First-principles data

| Crystal | System | Method | Remark | Result |
|---|---|---|---|---|
| bare anatase TiO2(101) | surface Ti atom (bonded to 5 O, and to I of the adsorbate; 0.8 Å below the adsorbate-free surface's top heavy atom) beside reacted SiH2I2 (split into H2ISi (on O and Ti) and I (on Ti)), coverage 0.86 per nm² | r2SCAN ΔSCF on r2SCAN+rVV10 geometries | its lab check passed, but had no case like this; its calibration, in a metal, may not carry over; other products may be lower; less sure, as electrons probably drifted into a level that the hole pulls down; less sure for a transition metal in a compound | binding energy Eb of the titanium 2p3/2 level with respect to the vacuum level of the surface without adsorbates (calibrated to one measured line) 463.16 eV |
| pristine TiN(100) | surface Ti atom (bonded to 5 N, and to N of the adsorbate; 0.3 Å above the adsorbate-free surface's top heavy atom) beside the adsorbed product of the step SiH3* → SiH2* + H* (earlier: SiH3(NiPr2) dissociates at its bond to NiPr2), areal coverage of 0.86 per square nanometer | PBEsol ΔSCF on r2SCAN+rVV10 geometries | its lab check passed, but had no case like this; its calibration, in a metal, may not carry over; the product may have lower forms | Ti 2p3/2 core-level binding energy (CLBE, Fermi-level reference, aligned to one measured peak) 455.21 eV |
| amorphous HfO2 between Ti3AlC(001) electrodes | Ti atom (bonded to 1 C at 2.15 Å, 2 O at 2.22 to 2.28 Å and 2 Al at 2.93 to 3.14 Å; bonded to the added O; in the electrode's outer plane) at interstitial O (1.2 Å outside the electrode's outer plane) in a stack | PBEsol ΔSCF on r2SCAN geometries | atoms' shifts narrowly missed their lab check; one small model of the interface; includes a wider rearrangement of the stack; the stack's own moments are left out | Ti 2p3/2 XPS peak position in binding energy (EF = 0, calibrated to one measured peak) 454.97 eV; EB(Ti 2p) − mean EB(Ti 2p, defect-free electrode interior) 0.35 eV; Ti 2p binding energy shift due to initial-state effects, relative to the line averaged over the electrode interior before the defect is introduced 0.54 eV; final-state shift ΔE_final(Ti 2p) from the defect-free electrode-interior average -0.19 eV |
| pristine Ti(0001) | surface Ti atom (bonded to 9 Ti, and to O of the adsorbate; level with the adsorbate-free surface's top heavy atom) beside reacted iPrOH (split into C3H7O (on Ti) and H (on Ti)), areal coverage of 0.84 per square nanometer | r2SCAN ΔSCF on r2SCAN+rVV10 geometries | its lab check passed, but had no case like this; other products may be lower | Ti 2p3/2 core-level binding energy (CLBE, Fermi-level reference, aligned to one measured peak) 453.79 eV; Ti 2p3/2 relative binding energy (substrate line set to zero) 0.07 eV; Ti 2p3/2 XPS shift due to initial-state effects, measured from the substrate's own peak 0.19 eV; ΔBE_final(Ti 2p3/2) vs. substrate peak -0.12 eV |
| clean NiSi(010) (Pnma setting, b the shortest axis) | Ti atom (in Br3Ti; bonded to 3 Br, and to 3 Ni and Si of the surface) of reacted TiBr4 (split into Br3Ti (on Ni and Si) and Br (on Si)), areal coverage of 0.89 per square nanometer | r2SCAN ΔSCF on r2SCAN+rVV10 geometries | its lab check passed, but had no case like this; the thin slab distorts; the surface is metastable, as it has a lower form; its calibration, in a metal, may not carry over; other products may be lower; less sure for a transition metal in a compound | Ti 2p3/2 core-level binding energy (CLBE, Fermi-level reference, aligned to one measured peak) 454.85 eV |
| bare TiSi2 (001) substrate (C54 phase) | surface Ti atom (bonded to 7 Si, and to Br of the adsorbate; level with the adsorbate-free surface's top heavy atom) beside adsorbed atomic Br, areal coverage of 0.64 per square nanometer | PBEsol ΔSCF on r2SCAN+rVV10 geometries | its lab check passed, but had no case like this; the thin slab distorts; the surface is metastable, as it has a lower form; includes a rearrangement of the slab; its calibration, in a metal, may not carry over; a bond of the surface opens | Ti 2p3/2 core-level binding energy (CLBE, Fermi-level reference, aligned to one measured peak) 453.96 eV |
| monoclinic HfO2(010) sandwiched between TiN(001) electrodes | Ti atom (bonded to 1 O at 2.04 Å, 1 C at 2.07 Å and 4 N at 2.08 to 2.26 Å; bonded to the added C; in the electrode's outer plane) at C on N's site (in the electrode's outer plane) in a stack | r2SCAN ΔSCF | atoms' shifts narrowly missed their lab check; one small model of the interface; the stack has a lower, rebuilt form | Ti 2p3/2 XPS peak position in binding energy (EF = 0, calibrated to one measured peak) 455.53 eV; EB(Ti 2p) − mean EB(Ti 2p, defect-free electrode interior) 0.43 eV |